DFT results

Task: estimate the harmonic transition-state theory on r2SCAN+rVV10//rev-vdW-DF2 result for the reaction Al(acac)I* → Al(acac)* + I* on Al/Sc-terminated Al3Sc(111) (acac: acetylacetonate) (remark: the same calculation in rev-vdW-DF2 missed its lab check on barriers).
Answer: log10 of the forward rate coefficient in s⁻¹ at 200 °C 9.5, log10 of the forward rate coefficient in s⁻¹ at 300 °C 10.3, log10 of the forward rate coefficient in s⁻¹ at 400 °C 10.8 and log10 of the reverse reaction rate per site in s⁻¹ at unit coverages and 300 °C 10.4

Task: estimate the harmonic transition-state theory on r2SCAN+rVV10//rev-vdW-DF2 result for the elementary step CH2N* → CH2* + N* on Si-terminated MoSi2(10-11) (hexagonal phase) (remark: the same calculation in rev-vdW-DF2 missed its lab check on barriers).
Answer: log10 of the forward rate coefficient in s⁻¹ at 200 °C 2.2, log10 of the forward rate coefficient in s⁻¹ at 300 °C 4.2, log10 of the forward rate coefficient in s⁻¹ at 400 °C 5.6 and log10 of the reverse reaction rate per site in s⁻¹ at unit coverages and 300 °C 2.1